DFT results

## Sr$_3$(BO$_3$)P (space group P6$_3$/mmc, hexagonal), V$_\text{P}$
r²SCAN with HSE06 band edges results
(+2/+1) CTL above the VBM: 0.97 eV
(+2/+1) CTL below the CBM: 1.94 eV
(+1/0) CTL above the VBM: 2.58 eV
(+1/0) CTL below the CBM: 0.33 eV

## Ba$_3$ZnNb$_2$O$_9$ (space group P$\bar{3}$m1, trigonal), (0001)-oriented surface, terminated by a half-occupied layer of Zn over BaO$_3$, from the bulk band edges
DFT (r2SCAN) results
E$_{vac}$ − E$_{VBM}$: 4.64 eV

## Hf2ON2 (space group P1), interstitial H, in the growth that favours it most
r²SCAN with HSE06 band edges results
formation energy for E$_F$ in the middle of the band gap: 0.58 eV

## SrNi$_2$As$_2$ (space group I4/mmm, tetragonal), (0 0 1)-oriented surface, terminated by a half-occupied layer of Sr over As
DFT (r2SCAN) results
surface energy per unit area: 0.86 J/m2

## C$_{11}$H$_{10}$Cl$_2$CuIN$_2$S$_2$ (space group P$\bar{1}$, triclinic), (1 0 0)-oriented surface, terminated by Cl over H, from the bulk band edges
hybrid DFT (HSE06) results
E$_{vac}$ − E$_{CBM}$: 2.70 eV

## Pr$_2$O$_2$Te (space group I4/mmm, tetragonal), (1 0 1)-oriented surface, terminated by Pr over O
DFT (r2SCAN) results
surface energy per unit area: 0.97 J/m2

## SrSnO3 (space group Cmcm), interstitial Sn
r²SCAN with HSE06 band edges results
remark: further charges may be stable
(+4/+2) CTL above the VBM: 1.86 eV
(+4/+2) CTL below the CBM: 2.27 eV
(+2/0) CTL above the VBM: 3.92 eV
(+2/0) CTL below the CBM: 0.21 eV

## Ti2Si (space group I4/mcm), Si and Ti on each other's sites, charge: 0
DFT (r2SCAN) results
defect formation energy E$_{form}$ of a closely spaced antisite pair: 3.92 eV

## MgHgS$_2$ (space group P3m1, trigonal), F$_\text{S}$, 1b site (1/3, 2/3, 0.1)
r²SCAN with HSE06 band edges results
(+1/−1) CTL above the VBM: 1.49 eV
(+1/−1) CTL below the CBM: 0.24 eV

## La$_2$SiO$_5$ (space group P2$_1$/c, monoclinic), V$_\text{Si}$
r²SCAN with HSE06 band edges results
remark: further charges may be stable
number of unpaired electrons per defect of charge +3: 1
number of unpaired electrons per defect of charge +2: 0.00
number of unpaired electrons per defect of charge 0: 0.00
number of unpaired electrons per defect of charge -2: 0.00
number of unpaired electrons per defect of charge -3: 1
number of unpaired electrons per defect of charge -4: 0.00

## Ta$_{1.5}$Nb$_{1.5}$B$_2$ (space group P4/mbm, tetragonal), disordered solid solution
DFT (r2SCAN) results
heat of formation: -0.73 eV/atom

## Cs$_3$HgBr$_5$ (space group Pnma, orthorhombic), (0 1 1)-oriented surface, terminated by Br over Br and Hg, from the bulk band edges
hybrid DFT (HSE06) results
E$_{vac}$ − E$_{CBM}$: 3.59 eV